DFT results

r2SCAN meta-GGA gives Ca2PtRhO6 [C2/m] a mean onsite force constant of the calcium atoms of 131 N/m, a mean onsite force constant of the platinum atoms of 632 N/m, a mean onsite force constant of the rhodium atoms of 499 N/m and a mean onsite force constant of the oxygen atoms of 212 N/m.

r2SCAN meta-GGA predicts that 51R-SiC (remark: signs depend on the cell's orientation) has a second-order nonlinear coefficient d33 of 9.17 pm/V, a second-order nonlinear coefficient d31 of -5.76 pm/V and a second-order nonlinear coefficient d22 of 0.48 pm/V.

r2SCAN + spin-orbit coupling predicts that hole transport in pyrochlore Ca2Sb2O7 (remark: The undoped crystal's own electrons and holes change the coefficient by 10 μV/K or more up to 10¹⁹ per cm³ at 600 K and up to 10²⁰ at 900 K, and the second set's often at heavier doping and lower temperature too. Those values, of which some even have their sign reversed, hang on the gap, and on giving electrons and holes the same relaxation time. r2SCAN usually makes a gap too narrow. HSE06 gives these bands a gap of 1.44 eV) has a maximum PF/τ at room temperature of 21 ×10¹⁰ W/(m K² s), a maximum PF/τ at 600 K of 29 ×10¹⁰ W/(m K² s) and a maximum PF/τ at 900 K of 29 ×10¹⁰ W/(m K² s).

r2SCAN meta-GGA gives Fe2Si [P-3m1] a thermal pressure slope ∂Pth/∂T along a at room temperature of 7.3 MPa/K, a b-axis thermal pressure coefficient at room temperature of 7.3 MPa/K and a thermal pressure coefficient along the c axis at room temperature of 7.6 MPa/K.

r2SCAN meta-GGA gives Sr2Sn3O8 [P63mc] a powder SHG coefficient of 0.74 pm/V, a maximum SHG coefficient d for parallel pump and harmonic polarizations of 1.77 pm/V and a Miller's ratio of 0.053 pm/V.

r2SCAN+rVV10 gives MgAl2Te3Se [P1] (remark: without LO-TO splitting) a highest optical phonon frequency at Γ of 352 cm⁻¹.

r2SCAN meta-GGA predicts that ordered Ga0.875Al0.125As [F-43m] has a main Raman peak position of 262 cm⁻¹, a percentage contribution of the strongest mode to the total integrated Raman intensity of 85, a Raman scattering efficiency S of the strongest mode of 3500 ×10⁻⁹ per cm per sr, a total Raman efficiency S_tot of 4200 ×10⁻⁹ per cm per sr and a directionally averaged high-frequency permittivity of 11.12.

r2SCAN+rVV10 predicts that MgSb2Se4 [C2/m] has a shortest Sb–Se distance of 2.62 Å and a shortest Mg–Se distance of 2.72 Å.

r2SCAN meta-GGA predicts that LiSrBS3 [Pnma] (remark: has imaginary modes; without LO-TO splitting) has a highest optical phonon frequency at Γ of 844 cm⁻¹.

r2SCAN meta-GGA gives Mg2Te2O7 [Cm] (at 600 K) a median mean free path Λ of thermal energy carriers of 6.7 nm, a thermal-conductivity-weighted median phonon group velocity of 2.7 km s⁻¹ and a median phonon lifetime (heat-carrying modes) of 2.3 ps.

r2SCAN meta-GGA gives NbO [Pm-3m] an energy below which phonons contribute half of the electrical resistivity at 77 K of 20 meV.

r2SCAN meta-GGA predicts that BaB5O7F3 [Cmc21] has a mean onsite force constant of the barium atoms of 138 N/m, a mean onsite force constant of the boron atoms of 589 N/m, a mean onsite force constant of the oxygen atoms of 453 N/m and a mean onsite force constant of the fluorine atoms of 204 N/m.